First-principles data

WC run on BaPd2Cu3 (P6/mmm), neutral Ba interstitial, 36-atom cell, from the pure elements (remark: doubtful: it includes the strain energy of another functional's geometry) finished: energy of formation = 1.67 eV
r²SCAN+D3(BJ)-ATM run on Sc2InN3 (P4/mmm), neutral vacant In site, 48-atom cell, from the pure elements finished: energy of formation = 5.11 eV
r2SCAN run on La3Ti4O12 (Amm2) finished: a-axis length = 7.776 Å, unit-cell parameter b = 7.729 Å, c lattice constant = 7.837 Å
r2SCAN run on NiAs-type aluminum arsenide (P63/mmc), substitutional Si impurity at the As site, 1 in 36 finished: a-axis length = 3.760 Å, c lattice constant = 5.907 Å, average of the 6 shortest interatomic distances from the doping site = 2.592 Å, volumetric strain based on volume per atom = 0.025 %
PBEsol run on BaSc2S3 (P-3m1), substitutional Ta impurity at the Sc site, 1 in 8 finished: D(E) averaged from about 0.4 eV below to about 0.4 eV above E_F = 0.411 states/eV per atom
r2SCAN run on TaTi4Nb4 (Fmm2) finished: calculated energy gap = 0.00 eV
PBEsol run on (100) Sc2Ge surface (P4/nmm), 10.1 Å film finished: surface formation energy = 1.41 J/m^2
r2SCAN run on (100) TlFeS2 surface (C2/m), 5.0 Å film finished: D(E) averaged from about 0.2 eV below to about 0.2 eV above E_F = 0.309 states/eV per atom, degree of spin polarisation around E_F = 99.07 %, maximum site-projected spin moment = 2.590 Bohr magnetons
r2SCAN run on Ti2InAl (P4/mmm), (110) surface, 4.1 Å film finished: work function Φ = 4.13 eV
optB86b-vdW run on Pd2NiAu3Sn6 (C2/m) (remark: doubtful: it includes the strain energy of another functional's geometry) finished: ΔH_f = -0.33 eV per atom
PET-OMat-S (machine-learned potential) run on ordered Hf0.25Zr0.25Ti0.5FeIrGa (I-42m) finished: ΔH_f = -0.58 eV per atom
optPBE-vdW run on PdTa2Te6 (C2/m), two-dimensional crystal, 2 layers finished: D(E) averaged from about 0.2 eV below to about 0.2 eV above E_F = 0.290 states/eV per atom